First-principles data

K2NiF4-type Ca2GeO4 [I4/mmm], holes by HSE06 + SOC => maximum S²σ/τ at 300 K 14 ×10¹⁰ W/(m K² s), maximum S²σ/τ at 600 K 31 ×10¹⁰ W/(m K² s), maximum S²σ/τ at 900 K 44 ×10¹⁰ W/(m K² s)
Rb3Cd2Cl7 [I4/mmm], electrons by HSE06 + SOC => maximum S²σ/τ at 300 K 3.5 ×10¹⁰ W/(m K² s), maximum S²σ/τ at 600 K 8.4 ×10¹⁰ W/(m K² s), maximum S²σ/τ at 900 K 13 ×10¹⁰ W/(m K² s)
ordered Ba0.25Sr0.75TiO3 [P4/mmm], CB electrons by HSE06 + SOC => maximum S²σ/τ at 300 K 22 ×10¹⁰ W/(m K² s), maximum S²σ/τ at 600 K 61 ×10¹⁰ W/(m K² s), maximum S²σ/τ at 900 K 96 ×10¹⁰ W/(m K² s)
hexagonal LaO3H3, holes by HSE06 + SOC => maximum S²σ/τ at 300 K 4.8 ×10¹⁰ W/(m K² s), maximum S²σ/τ at 600 K 13 ×10¹⁰ W/(m K² s), maximum S²σ/τ at 900 K 21 ×10¹⁰ W/(m K² s)
CdZnS2 [P-4m2], holes by HSE06 + SOC => (S²σ/τ)_max at T = 300 K subject to abs(S) ≥ 100 μV/K 10 ×10¹⁰ W/(m K² s)
C6H6BrCdNO3 [P-1], CB electrons by r2SCAN + SOC (remark: The electrons are so heavy that they may hop rather than move in bands, which the calculation assumes) => maximum S²σ/τ at 300 K 5.3 ×10¹⁰ W/(m K² s), maximum S²σ/τ at 600 K 6.0 ×10¹⁰ W/(m K² s), maximum S²σ/τ at 900 K 5.6 ×10¹⁰ W/(m K² s)
LaRbO2 [R-3m], CB electrons by HSE06 + SOC => maximum S²σ/τ at 300 K 11 ×10¹⁰ W/(m K² s), maximum S²σ/τ at 600 K 32 ×10¹⁰ W/(m K² s), maximum S²σ/τ at 900 K 64 ×10¹⁰ W/(m K² s)
SrZnO2 [Pnma], holes by r2SCAN + SOC => maximum S²σ/τ at 300 K 18 ×10¹⁰ W/(m K² s), maximum S²σ/τ at 600 K 35 ×10¹⁰ W/(m K² s), maximum S²σ/τ at 900 K 50 ×10¹⁰ W/(m K² s)
AlCuTeSe [Cc], CB electrons by HSE06 + SOC => (S²σ/τ)_max at T = 300 K subject to abs(S) ≥ 100 μV/K 1.6 ×10¹⁰ W/(m K² s)
hexagonal La2O3 [P-3m1], holes by r2SCAN + SOC => maximum S²σ/τ at 300 K 33 ×10¹⁰ W/(m K² s), maximum S²σ/τ at 600 K 49 ×10¹⁰ W/(m K² s), maximum S²σ/τ at 900 K 53 ×10¹⁰ W/(m K² s)
AgZn2GaTe4 [I-42m], electrons by r2SCAN + SOC => maximum S²σ/τ at 300 K 6.0 ×10¹⁰ W/(m K² s), maximum S²σ/τ at 600 K 23 ×10¹⁰ W/(m K² s), maximum S²σ/τ at 900 K 39 ×10¹⁰ W/(m K² s)
Be2GeSiN4 [I-4], holes by r2SCAN + SOC => maximum S²σ/τ at 300 K 28 ×10¹⁰ W/(m K² s), maximum S²σ/τ at 600 K 76 ×10¹⁰ W/(m K² s), maximum S²σ/τ at 900 K 120 ×10¹⁰ W/(m K² s)
InSb, holes by r2SCAN + SOC (remark: The undoped crystal's own electrons and holes change the coefficient by 10 μV/K or more up to 10¹⁹ per cm³ at 300 K, up to 10¹⁹ at 600 K and up to 10¹⁹ at 900 K, and the second set's often at heavier doping and lower temperature too. Those values, of which some even have their sign reversed, hang on the gap, and on giving electrons and holes the same relaxation time. r2SCAN can close a real gap. HSE06 gives these bands a gap of 0.12 eV) => (S²σ/τ)_max at T = 300 K subject to abs(S) ≥ 100 μV/K 3.8 ×10¹⁰ W/(m K² s), (S²σ/τ)_max at T = 600 K subject to abs(S) ≥ 100 μV/K 13 ×10¹⁰ W/(m K² s), (S²σ/τ)_max at T = 900 K subject to abs(S) ≥ 100 μV/K 30 ×10¹⁰ W/(m K² s)
Al2CaSr2As4 [C2/m], CB electrons by r2SCAN + SOC (remark: The undoped crystal's own electrons and holes change the coefficient by 10 μV/K or more up to 10¹⁸ per cm³ at 600 K and up to 10¹⁹ at 900 K, and the second set's often at heavier doping and lower temperature too. Those values hang on the gap, and on giving electrons and holes the same relaxation time. r2SCAN usually makes a gap too narrow. HSE06 gives these bands a gap of 0.78 eV) => maximum S²σ/τ at 300 K 5.9 ×10¹⁰ W/(m K² s), maximum S²σ/τ at 600 K 19 ×10¹⁰ W/(m K² s), maximum S²σ/τ at 900 K 37 ×10¹⁰ W/(m K² s)
MgKSb [P4/nmm], holes by r2SCAN + SOC => maximum S²σ/τ at 300 K 6.2 ×10¹⁰ W/(m K² s), maximum S²σ/τ at 600 K 15 ×10¹⁰ W/(m K² s), maximum S²σ/τ at 900 K 27 ×10¹⁰ W/(m K² s)
AuCdRbS2 [Pcca], CB electrons by HSE06 + SOC => maximum S²σ/τ at 300 K 4.7 ×10¹⁰ W/(m K² s), maximum S²σ/τ at 600 K 14 ×10¹⁰ W/(m K² s), maximum S²σ/τ at 900 K 26 ×10¹⁰ W/(m K² s)
ordered Mg0.5Cd0.5S [Cm], holes by r2SCAN + SOC => (S²σ/τ)_max at T = 300 K subject to abs(S) ≥ 100 μV/K 15 ×10¹⁰ W/(m K² s)
A15 Ta3Sb, holes by r2SCAN + SOC (remark: The undoped crystal's own electrons and holes change the coefficient by 10 μV/K or more up to 10²¹ per cm³ at 300 K, up to 10²¹ at 600 K and up to 10²¹ at 900 K, and the second set's often at heavier doping and lower temperature too. Those values hang on the overlap, and on giving electrons and holes the same relaxation time. HSE06 gives these bands no gap) => maximum S²σ/τ at 300 K 4.6 ×10¹⁰ W/(m K² s), maximum S²σ/τ at 600 K 13 ×10¹⁰ W/(m K² s), maximum S²σ/τ at 900 K 18 ×10¹⁰ W/(m K² s)
NdRbO2 [R-3m], CB electrons by r2SCAN + SOC => maximum S²σ/τ at 300 K 11 ×10¹⁰ W/(m K² s), maximum S²σ/τ at 600 K 30 ×10¹⁰ W/(m K² s), maximum S²σ/τ at 900 K 56 ×10¹⁰ W/(m K² s)
WLa6O12 [R-3], CB electrons by r2SCAN + SOC (remark: The electrons are so heavy that they may hop rather than move in bands, which the calculation assumes) => maximum S²σ/τ at 300 K 3.0 ×10¹⁰ W/(m K² s), maximum S²σ/τ at 600 K 2.0 ×10¹⁰ W/(m K² s), maximum S²σ/τ at 900 K 1.5 ×10¹⁰ W/(m K² s)
Te2SO7 [Pmn21], electrons by r2SCAN + SOC => maximum S²σ/τ at 300 K 10 ×10¹⁰ W/(m K² s), maximum S²σ/τ at 600 K 15 ×10¹⁰ W/(m K² s), maximum S²σ/τ at 900 K 17 ×10¹⁰ W/(m K² s)
AgZnAsS3 [Cc], holes by r2SCAN + SOC => maximum S²σ/τ at 300 K 13 ×10¹⁰ W/(m K² s), maximum S²σ/τ at 600 K 24 ×10¹⁰ W/(m K² s), maximum S²σ/τ at 900 K 27 ×10¹⁰ W/(m K² s)
Au2AsP2 [C2/m], holes by HSE06 + SOC => maximum S²σ/τ at 300 K 9.4 ×10¹⁰ W/(m K² s), maximum S²σ/τ at 600 K 25 ×10¹⁰ W/(m K² s), maximum S²σ/τ at 900 K 41 ×10¹⁰ W/(m K² s)
BaSiN2 [Cmce], CB electrons by r2SCAN + SOC => maximum S²σ/τ at 300 K 21 ×10¹⁰ W/(m K² s), maximum S²σ/τ at 600 K 46 ×10¹⁰ W/(m K² s), maximum S²σ/τ at 900 K 61 ×10¹⁰ W/(m K² s)